First-principles data

| Crystal | Case | Method | Remark | Result |
|---|---|---|---|---|
| Si(100)-(2×1), with one H on each dimer atom | reaction Si-H* + Hf(NEt2)4 → Si-Hf(NEt2)3* + HNEt2 (ligand exchange on a hydrogen-ended surface), 1.18 nm² cell | r2SCAN+rVV10 | crowded by its periodic images | transition-state interatomic distance of the H–N bond made in the reaction 1.33 Å; transition-state interatomic distance of the Hf–Si bond made in the reaction 4.44 Å; TS bond length of the Si–H bond that is cleaved 1.83 Å; TS bond length of the Hf–N bond that is cleaved 2.16 Å; lower bound on the imaginary mode frequency at the first-order saddle point 967 cm-1 |
| hydroxylated monoclinic ZrO2(-111), with 4.5 bridging OH per nm² | reaction O-H* + SiH2(NEt2)2 → O-SiH2(NEt2)* + HNEt2 (first ligand exchange), 1.33 nm² cell | r2SCAN+rVV10 | - | transition-state interatomic distance of the H–N bond made in the reaction 1.20 Å; transition-state interatomic distance of the Si–O bond made in the reaction 1.68 Å; TS bond length of the O–H bond that is cleaved 1.32 Å; TS bond length of the Si–N bond that is cleaved 1.87 Å; lower bound on the imaginary mode frequency at the first-order saddle point 539 cm-1 |
| amorphous HfO2 with 6.7 OH per 100 Å² of surface | reaction C2H2N3* + H* → triazole at a full inhibitor layer of 1,2,4-triazole (bound by triazole + OH* → C2H2N3* + H2O; 4.2 per nm²), 1.19 nm² cell | r2SCAN+rVV10 | one patch of a glass that a learned potential made; other bonds change too | dTS(H–N) of the bond formed in the reaction 1.27 Å; dTS(O–H) of the bond cleaved in the reaction 1.31 Å; smallest of the 3 scissile nitrogen–hafnium bond distances at the transition state 2.46 Å; longest of the 3 scissile N–Hf bond lengths in the TS geometry 3.42 Å; lower bound on the saddle-point imaginary frequency 1221 cm-1; ΔZPE‡ -0.15 eV |
| NH2/NH-terminated amorphous Si3N4 (4.3 NH2/nm², 4.3 NH/nm²) | reaction N-H* + Hf(NMe2)4 → N-Hf(NMe2)3* + HNMe2 (Hf(NMe2)4 = tetrakis(dimethylamido)hafnium), 1.16 nm² cell | r2SCAN+rVV10 | crowded by its periodic images; one patch of a glass that a learned potential made; the slab has a lower form | dTS(H–N) of the bond formed in the reaction 1.27 Å; dTS(Hf–N) of the bond formed in the reaction 2.56 Å; dTS(N–H) of the bond cleaved in the reaction 1.32 Å; dTS(Hf–N) of the bond cleaved in the reaction 2.33 Å; lower bound on the saddle-point imaginary frequency 873 cm-1; ZPE(TS) − ZPE(separated reactants) 0.06 eV |
| bare TiN(100) | reaction imidazole → C3H3N2* + H* (by C-H scission, with the H going to the surface's N), 1.16 nm² cell | r2SCAN+rVV10 | its electronic state is in doubt | dTS(H–N) of the bond formed in the reaction 1.30 Å; dTS(C–H) of the bond cleaved in the reaction 1.38 Å; lower bound on the saddle-point imaginary frequency 1256 cm-1 |
| amorphous InGaZnO4 with 6.9×10¹⁴ OH/cm² | reaction O-H* + O-Zr(C5H5)(NMe2)2* → (O)2Zr(C5H5)(NMe2)* + HNMe2 (later ligand exchange; following O-H* + ZrCp(NMe2)3 → O-Zr(C5H5)(NMe2)2* + HNMe2; the grafted Zr is bonded to two O of the surface), 1.16 nm² cell | r2SCAN+rVV10 | one patch of a glass that a learned potential made | transition-state interatomic distance of the H–N bond made in the reaction 1.35 Å; transition-state interatomic distance of the Zr–O bond made in the reaction 2.09 Å; TS bond length of the O–H bond that is cleaved 1.17 Å; TS bond length of the Ga–N bond that is cleaved 1.92 Å; TS bond length of the Zr–N bond that is cleaved 3.75 Å; lower bound on the imaginary mode frequency at the first-order saddle point 769 cm-1 |
| methylated amorphous SiO2 with 2.8 Si-CH3/nm² and 1.4 OH/nm² (model of SiOCH) | reaction O-H* + SiMe2(NMe2)2 → O-SiMe2(NMe2)* + HNMe2 (SiMe2(NMe2)2 = bis(dimethylamino)dimethylsilane), 1.45 nm² cell | r2SCAN+rVV10 | one patch of a glass that a learned potential made; the slab may have a lower form | dTS(H–N) of the bond formed in the reaction 1.04 Å; dTS(Si–O) of the bond formed in the reaction 2.26 Å; dTS(O–H) of the bond cleaved in the reaction 1.72 Å; dTS(Si–N) of the bond cleaved in the reaction 1.93 Å; lower bound on the saddle-point imaginary frequency 97 cm-1; ZPE(TS) − ZPE(separated reactants) 0.15 eV |